DFT results

[LAK ΔSCF on r2SCAN geometries] low-density a-InGaZnO4 model with ρ = 4.75 g·cm⁻³, Zn atom (with a share of the trapped electrons; neighbours O at 1.92 and 1.93 Å; nearest metal In at 2.51 Å; 4.99 Å from the defect) at interstitial H (charge -1; as a hydroxyl; nearest metals Ga at 2.4 Å, In at 2.5 Å, Zn at 2.7 Å, In at 2.9 Å and In at 3.0 Å) (remark: not checked against measurements; a learned potential made the glass; metals trap two of the electrons, and in HSE06 such forms are almost never as stable as charge +1; without the cell's charged background, about 0.2 eV higher per unit of positive charge): Zn 2p XPS binding energy shift vs. the mean over Zn atoms in the defect-free film = 0.18 eV
[r²SCAN] amorphous In-Ga-Zn oxide (In:Ga:Zn = 5:1:6), Zn atom (bonded to 4 O; 3.82 Å from the defect) at an O vacancy (charge +2; the missing O was bonded to 2 In and 2 Zn; nearest metals Zn at 2.3 Å, In at 2.4 Å, Zn at 2.5 Å, In at 2.6 Å and Zn at 3.0 Å) (remark: not checked against measurements; a learned potential made the glass; without the cell's charged background, about 0.2 eV higher per unit of positive charge; with the core hole its sign may differ): Zn 1s XPS binding energy shift (initial-state approximation) referenced to the mean of all Zn sites in the defect-free film = -0.17 eV, defect-induced initial-state shift in the Zn 1s binding energy of the same atom = 0.00 eV
[rev-vdW-DF2] H-terminated Si(100)-(2×1) (one H per dimer atom), band of the N-C stretch of CH2 bonded to C and N (mixed with the N-C stretch of CH3 bonded to N; skeletal bend at Si bonded to N and three Si; one mode per cell) at the reacting site after the step Si-H* + Hf(NEtMe)4 → Si-NEtMe* + HfH(NEtMe)3, 1.2 nm² surface cell (remark: the product may have lower forms): average length of the stretching bonds = 1.464 Å
[r2SCAN+rVV10] amorphous Al2O3 with 7.2 OH per nm², etch step *Al + *OH + HF(g) + HF(g) → *Al-F + HF(g) + H2O(g) (HF turning OH into H2O, with a second HF as the proton's relay), 1.11 nm² cell (remark: one patch of a glass that a learned potential made; the surface is metastable, as it has a lower form): lower-bound estimate of the imaginary harmonic frequency at the transition state = 150 cm⁻¹
[scalar-relativistic r2SCAN] free pair of neutral zirconium atoms, lowest state found, E(AB) − E(A) − E(B) (remark: not checked against measurements): energy relative to the separated atoms at R = 0.8 Å = 492.2 eV, energy relative to the separated atoms at R = 0.9 Å = 310.2 eV
[r2SCAN on r2SCAN+rVV10 geometries] OH-terminated m-ZrO2(-111) (4.5 bridging OH nm⁻²), surface Zr atom (bonded to 6 O, and to F of the adsorbate; 1.5 Å below the adsorbate-free surface's top heavy atom; one of 2 alike) beside reacted ClF3 (split into ClF (on O) and 2 × F (on Zr)), adsorbate coverage of 0.75 per nm² (remark: other products may be lower): ground-state Bader charge of Zr = 2.69 e, net Bader charge of the core-ionized zirconium atom, core-hole charge included = 2.76 e, initial-state ΔBE(Zr 3d5/2) range across like atoms (max − min) = 0.13 eV
[transition-state theory on ωB97M-V//PBE0-D3(BJ)] gas-phase reaction BiH2(OtBu) → BiH + tBuOH (remark: not checked against measurements; the products need a change of spin): log10 of the high-pressure-limit unimolecular rate constant k∞ in s⁻¹ at 200 °C = -3.6, log10 of the high-pressure-limit unimolecular rate constant k∞ in s⁻¹ at 300 °C = -0.7, log10 of the high-pressure-limit unimolecular rate constant k∞ in s⁻¹ at 400 °C = 1.4
[transition-state theory on rev-vdW-DF2//r2SCAN+rVV10] bare Cu(111) slab, reaction Ru(tmm)(CO)3 → Ru(tmm)(CO)2* + CO* (Ru(tmm)(CO)3 = tricarbonyl(trimethylenemethane)ruthenium) at a full inhibitor layer of benzotriazole (bound by benzotriazole → C6H4N3* + ½ H2; 4.7 per nm²), less one molecule per cell,, in-plane cell area 1.48 nm², pressure of the gas 10 Pa (remark: not checked against measurements; the inhibitors move aside, over an unknown barrier; the product can fall back, so it assumes a further step that takes 1 s; with estimated vibrations): log10 of the site-normalised net rate (s⁻¹) at 150 °C, parallel reactions not considered = -36.1, log10 of the site-normalised net rate (s⁻¹) at 250 °C, parallel reactions not considered = -31.8, log10 of the site-normalised net rate (s⁻¹) at 350 °C, parallel reactions not considered = -28.7
[PBEsol at r2SCAN's lattice] HfSiO4 (I41/amd), B on Si's site next to F on O's site, charge 0, Cs symmetry: interatomic distance d_B–O from the defect B, averaged over 3 adjacent O atoms = 1.400 Å, d_min(F–Hf) at the defect = 2.087 Å
[PBE0-D3(BJ)] gaseous PMe2(OH): dipole moment = 0.24 D, ε_HOMO = -6.50 eV, theoretical frontier orbital energy gap = 6.30 eV, zero point energy = 234.8 kJ mol⁻¹, molar entropy under standard conditions of pressure, 298 K = 320 J/(mol K), harmonic frequency of the strongest IR band = 792 cm⁻¹
[scalar-relativistic r2SCAN] isolated neutral Fe–Pd diatomic system, lowest electronic state located, positive if the negative end points away from Pd: net electric dipole at a pair distance of 0.3 Å = 0.50 D, net electric dipole at a pair distance of 0.35 Å = 1.98 D, net electric dipole at a pair distance of 0.4 Å = 1.97 D, net electric dipole at a pair distance of 0.45 Å = 2.25 D, net electric dipole at a pair distance of 0.5 Å = 3.27 D, net electric dipole at a pair distance of 0.6 Å = -0.50 D
[ωB97X-D3(BJ)] transition state of the gas-phase reaction Al(CH3CH(CH3)O)(CH3)2 + Si(NH2)4 → Al(CH3CH(CH3)O)(CH3)(NH2) + Si(CH3)(NH2)3, singlet path; second reactant: a molecular model of an amino group; surface modeled: silicon nitride (remark: another of the model's groups binds in the highest saddle, which may lie too low): magnitude of the imaginary vibrational frequency = 217 cm⁻¹, additional inter-reactant Al–Si bond distance = 2.59 Å, Mayer bond order of the additional Al–Si bond between the two reactants = 0.15, additional inter-reactant Al–N bond distance = 2.07 Å, Mayer bond order of the additional Al–N bond between the two reactants = 0.52, total Hirshfeld charge of the reactant 1 fragment = -0.32 e